Computed values

When Sn on Si's site next to interstitial Fe in diamond cubic Si [Fd-3m] (charge +1, spin 3/2, about C2v symmetry, nucleus: Fe with 9 Si at 2.42 to 2.79 Å and 1 Sn at 2.76 Å, part of the defect and with the most spin) is calculated with PBEsol on HSE06 geometries (remark: transition-metal guests' couplings missed their lab check; the orbital term is left out, and may be large), the isotropic hyperfine constant a of iron-57 is -10.7 MHz and the ⁵⁷Fe dipolar hyperfine parameter A_dip (A∥ = A_iso + 2A_dip) is -1.08 MHz.